DFT results

rhombohedral As₂SSe₂ in R3̄m, No. 166, nanosheet, layer count 1 by HSE06+D3 -> computed minimum direct band gap 1.512 eV
L10 PtCo in P4/mmm, No. 123, Pt-site Mn, on 1 of 16 sublattice sites by PBEsol -> N(E) within ~0.4 eV of EF 1.226 states/eV per atom, spin polarisation near the Fermi level -47.07 %, net spin magnetic moment per cell 38.13 μ_B, max. atomic spin moment ms 3.184 μ_B
Sn₄AuCo, thin (101̄0)-oriented layer, ~8 Å thick ({211} of the parent cubic lattice), outermost Sn replaced by Sb by HSE12s -> computed bandgap 0.00 eV
Ta3NbC2N2 in P3m1, neutral N vacancy (next to 4 Ta), 32-atom cell by r²SCAN+rVV10 -> N(E) within ~0.4 eV of EF 0.447 states/eV per atom
CoCu3Al4 in P4/mmm, (110) surface, 8.2 Å film by WC -> N(E) within ~0.2 eV of EF 0.339 states/eV per atom, spin polarisation near the Fermi level -20.44 %, max. atomic spin moment ms 0.550 μ_B
cubic BeO in Pm3̄n, No. 223, O-site N, on 1 of 24 sublattice sites by HSE06 -> computed widest band gap in the vicinity of the Fermi level 3.116 eV, computed electronic gap between occupied and empty levels 2.893 eV, net spin magnetic moment per cell 1 μ_B, max. atomic spin moment ms 0.502 μ_B [lab value: undoped BeO (P63mc): band gap = 10.6 eV]
ZnIrLa, thin (112̄0)-oriented layer, approx. thickness 11 Å, Pt instead of the outermost Ir by PBEsol -> N(E) within ~0.2 eV of EF 0.687 states/eV per atom
rhombohedral Hg₂Cd₃SeTe₄ in R3m, No. 160 by r²SCAN+rVV10 -> computed electronic gap between occupied and empty levels 0.042 eV
orthorhombic Fe₁₁Si in Cmmm, No. 65 by HSE06 -> N(E) within ~0.4 eV of EF 0.351 states/eV per atom, spin polarisation near the Fermi level -34.85 %, max. atomic spin moment ms 2.944 μ_B
monoclinic Pt₅Rh₂Mo₂ in C2/m, No. 12, (001) surface plane, d_slab = 15.6 Å by TASK -> work function 4.67 eV
trigonal TaCs₂Br₆ in P3̄m1, No. 164 by PET-OMat-S (machine-learned potential) -> bulk modulus B0 6 GPa
orthorhombic BiSc₄Se₃ in Fmmm, No. 69 by PBEsol -> N(E) within ~0.4 eV of EF 0.566 states/eV per atom